At the TASK on r²SCAN+rVV10 geometries level, a shorted capacitor of polar (Pca21) Hf0.5Zr0.5O2 (111) between Ru(0001) electrodes (6 cation planes thick, ordered alloy, hcp Ru strained to fit the film, abrupt single-domain model, polarization counted from cubic fluorite, with Sr in place of all the outermost cations and 1 O removed for each outermost cation at its top interface, polarized toward the top interface) (remark: not checked against measurements; rough, as the potential in the film isn't linear) shows a shift in the top-electrode electron injection barrier, referenced to the stoichiometric interface of 0.65 eV.
According to RPBE on r²SCAN+rVV10 geometries, an orthorhombic (Pca2_1) Hf0.5Zr0.5O2(001) ferroelectric capacitor with Ti-terminated TiN(111) electrodes at zero bias (8 cation planes thick, ordered alloy, rock-salt TiN strained to fit the film, abrupt single-domain model, polarization counted from cubic fluorite, with 1/2 N added for each outermost cation at its top interface, polarized toward the top interface) (remark: not checked against measurements; a band edge is near the Fermi level in r2SCAN+rVV10, so carriers may spill into the film; electrons in the film probably pin an interface's barrier; the reference film became distorted at an interface) has a shift in the top-electrode electron injection barrier, referenced to the stoichiometric interface of -0.10 eV.
At the PBEsol on r²SCAN+rVV10 geometries level, a shorted capacitor of polar (Pca21) Hf0.5Zr0.5O2 (001) between Ta-ended TaN(111) electrodes (8 cation planes thick, ordered alloy, rock-salt TaN strained to fit the film, abrupt single-domain model, polarization counted from cubic fluorite, with 1/2 O added and 1/2 H added for each outermost cation at its top interface, polarized toward the top interface) (remark: not checked against measurements; an electrode reconstructed; an electrode reconstructed in the reference capacitor) shows a shift in the top-electrode electron injection barrier, referenced to the stoichiometric interface of -0.48 eV.
According to LDA on r²SCAN+rVV10 geometries, an MFM capacitor at 0 V (ferroelectric: Pca21 Hf0.5Zr0.5O2 (111), both electrodes: Rh (111)) (6 cation planes thick, ordered alloy, fcc Rh strained to fit the film, abrupt single-domain model, polarization counted from cubic fluorite, with 1 O added for each outermost cation at its top interface, polarized toward the top interface) (remark: not checked against measurements) has a shift in the top-electrode electron injection barrier, referenced to the stoichiometric interface of 0.69 eV.
According to PBEsol on r²SCAN+rVV10 geometries, an orthorhombic (Pca2_1) ZrO2(001) ferroelectric capacitor with Mo(110) electrodes at zero bias (8 cation planes thick, bcc Mo strained to fit the film, abrupt single-domain model, polarization counted from cubic fluorite, with 1/2 O added and 1/2 H added for each outermost cation at its top interface, polarized toward the top interface) (remark: not checked against measurements) has a shift in the top-electrode electron injection barrier, referenced to the stoichiometric interface of -0.04 eV.
According to r²SCAN+rVV10, an orthorhombic (Pca2_1) Hf0.5Zr0.5O2(001) ferroelectric capacitor with O-terminated RuO2(100) electrodes at zero bias (8 cation planes thick, ordered alloy, rutile RuO2 strained to fit the film, abrupt single-domain model, polarization counted from cubic fluorite, with 1/2 N added for each outermost cation at its top interface, polarized toward the top interface) (remark: not checked against measurements; sensitive to spin; sensitive to spin in the reference capacitor; the reference film became distorted at an interface) has a shift in the top-electrode electron injection barrier, referenced to the stoichiometric interface of 1.21 eV.
According to RPBE on r²SCAN+rVV10 geometries, an MFM capacitor at 0 V (ferroelectric: Pca21 Hf0.5Zr0.5O2 (111), both electrodes: Ir (111)) (6 cation planes thick, ordered alloy, fcc Ir strained to fit the film, abrupt single-domain model, polarization counted from cubic fluorite, with 1/2 N added for each outermost cation at its top interface, polarized away from the top interface) (remark: not checked against measurements) has a shift in the top-electrode electron injection barrier, referenced to the stoichiometric interface of 0.63 eV.
According to RPBE on r²SCAN+rVV10 geometries, a RuAl(110)/FE-Hf0.5Zr0.5O2(001) (Pca2_1)/RuAl(110) junction at zero bias (short circuit) (8 cation planes thick, ordered alloy, CsCl-type RuAl strained to fit the film, abrupt single-domain model, polarization counted from cubic fluorite, with 1/2 O removed for each outermost cation at its top interface, polarized toward the top interface) (remark: not checked against measurements) has a shift in the top-electrode electron injection barrier, referenced to the stoichiometric interface of -0.05 eV.
At the RPBE on r²SCAN+rVV10 geometries level, an orthorhombic (Pca2_1) ZrO2(001) ferroelectric capacitor with W(110) electrodes at zero bias (8 cation planes thick, bcc W strained to fit the film, abrupt single-domain model, polarization counted from cubic fluorite, with 1/2 O added and 1/2 H added for each outermost cation at its top interface, polarized away from the top interface) (remark: not checked against measurements) shows a shift in the top-electrode electron injection barrier, referenced to the stoichiometric interface of -0.16 eV.
At the r²SCAN+rVV10 level, a shorted capacitor of polar (Pca21) Hf0.5Zr0.5O2 (001) between Mo(110) electrodes (8 cation planes thick, ordered alloy, bcc Mo strained to fit the film, abrupt single-domain model, polarization counted from cubic fluorite, with Sr in place of all the outermost cations and 1 O removed for each outermost cation at its top interface, polarized away from the top interface) (remark: not checked against measurements) shows a shift in the top-electrode electron injection barrier, referenced to the stoichiometric interface of 0.66 eV.
According to LDA on r²SCAN+rVV10 geometries, a shorted capacitor of wurtzite Al0.67Sc0.33N (0001) between W(110) electrodes (8 cation planes thick, ordered alloy with zigzag chains of the rarer cation, bcc W strained to fit the film, abrupt single-domain model, with 1/3 N removed for each outermost cation at its top interface, polarized away from the top interface) (remark: not checked against measurements) has a shift in the top-electrode electron injection barrier, referenced to the stoichiometric interface of -0.03 eV.
At the RPBE on r²SCAN+rVV10 geometries level, an orthorhombic (Pca2_1) HfO2(001) ferroelectric capacitor with Ti-terminated TiN(111) electrodes at zero bias (8 cation planes thick, rock-salt TiN strained to fit the film, abrupt single-domain model, polarization counted from cubic fluorite, with 1/2 O removed and 1/2 N added for each outermost cation at its top interface, polarized toward the top interface) (remark: not checked against measurements; a band edge is near the Fermi level in r2SCAN+rVV10, so carriers may spill into the film; electrons in the film probably pin an interface's barrier) shows a shift in the top-electrode electron injection barrier, referenced to the stoichiometric interface of -0.93 eV.
At the TASK on r²SCAN+rVV10 geometries level, a shorted capacitor of wurtzite Al0.67Sc0.33N (0001) between Mo(110) electrodes (8 cation planes thick, ordered alloy with zigzag chains of the rarer cation, bcc Mo strained to fit the film, single domain, with 1/3 F added for each outermost cation at its top interface, polarized toward the top interface) (remark: not checked against measurements) shows a shift in the top-electrode electron injection barrier, referenced to the stoichiometric interface of -0.05 eV.
At the LDA on r²SCAN+rVV10 geometries level, a short-circuited Pt(111)/wurtzite AlN(0001)/Pt(111) capacitor (8 cation planes thick, fcc Pt strained to fit the film, abrupt single-domain model, with 2/3 N added for each outermost cation at its top interface, polarized away from the top interface) (remark: not checked against measurements; an electrode reconstructed; an electrode reconstructed in the reference capacitor) shows a shift in the top-electrode electron injection barrier, referenced to the stoichiometric interface of 0.29 eV.
At the TASK on r²SCAN+rVV10 geometries level, an orthorhombic (Pca2_1) ZrO2(111) ferroelectric capacitor with Ru(0001) electrodes at zero bias (6 cation planes thick, hcp Ru strained to fit the film, abrupt single-domain model, polarization counted from cubic fluorite, with 1/2 N added for each outermost cation at its top interface, polarized away from the top interface) (remark: not checked against measurements) shows a shift in the top-electrode electron injection barrier, referenced to the stoichiometric interface of 0.32 eV.
At the TASK on r²SCAN+rVV10 geometries level, a shorted parallel-plate capacitor made of (0001)-oriented WZ Al0.67Sc0.33N and (111)-oriented, titanium-terminated TiN electrodes (8 cation planes thick, ordered alloy with zigzag chains of the rarer cation, rock-salt TiN strained to fit the film, abrupt single-domain model, with Al in place of all the outermost cations at its top interface, polarized away from the top interface) (remark: not checked against measurements; the electrode is strained by up to 5.6%) shows a shift in the top-electrode electron injection barrier, referenced to the stoichiometric interface of 0.03 eV.